First-principles data

## Au3Pd (0001) surface (space group P6_3/mmc, #194), 9.4 Å thick layer
r2SCAN+SOC results
remark: doubtful
work function: 5.25 eV